| Formula | Case | Method | Remark | Result |
|---|---|---|---|---|
| Al$_2$O$_3$ on gallium-terminated (001) GaAs | Ga dangling bond (backed by two As and one O) with Mg in place of the Ga (charge 0; at the interface; nearest its centre are Mg at 0.0 Å, O at 2.0 Å and O at 2.0 Å) in a stack | PBEsol on HSE06 geometries | atoms' shifts narrowly missed their lab check; one small model of the interface; includes a wider rearrangement of the stack; atoms move off their sites; the defect has rebonded away from its first site | defect-induced Al 2p core-level binding-energy shift without final-state effects, for an individual atom 3.3 Å from the defect centre 0.46 eV; defect-induced As 3d core-level binding-energy shift without final-state effects, for an individual atom 3.5 Å from the defect centre -0.38 eV; defect-induced Al 2p core-level binding-energy shift without final-state effects, for an individual atom 3.5 Å from the defect centre 0.33 eV; defect-induced Ga 2p core-level binding-energy shift without final-state effects, for an individual atom 3.6 Å from the defect centre -0.30 eV; defect-induced O 1s core-level binding-energy shift without final-state effects, for an individual atom 3.7 Å from the defect centre 0.24 eV; defect-induced Ga 2p core-level binding-energy shift without final-state effects, for an individual atom 3.8 Å from the defect centre -0.06 eV |
| Al$_{0.25}$Ga$_{0.75}$N(0001) with an overlayer of Al$_2$O$_3$ | Ga dangling bond (backed by three N) with added OH (charge 0; 0.3 Å into the amorphous Al2O3 from the interface at the Ga face (0001) of Al0.25Ga0.75N; nearest its centre are O at 0.6 Å, H at 1.1 Å and Ga at 1.4 Å) in a stack | PBEsol on HSE06 geometries | atoms' shifts narrowly missed their lab check; one small model of the interface; the glass has partly ordered | defect-induced Al 2p core-level binding-energy shift without final-state effects, for an individual atom 3.6 Å from the defect centre -0.19 eV; defect-induced Al 2p core-level binding-energy shift without final-state effects, for an individual atom 3.7 Å from the defect centre -0.14 eV; defect-induced O 1s core-level binding-energy shift without final-state effects, for an individual atom 3.8 Å from the defect centre 0.12 eV; defect-induced Ga 2p core-level binding-energy shift without final-state effects, for an individual atom 4.1 Å from the defect centre 0.11 eV; defect-induced Al 2p core-level binding-energy shift without final-state effects, for an individual atom 4.2 Å from the defect centre 0.03 eV; defect-induced Ga 2p core-level binding-energy shift without final-state effects, for an individual atom 4.2 Å from the defect centre 0.10 eV |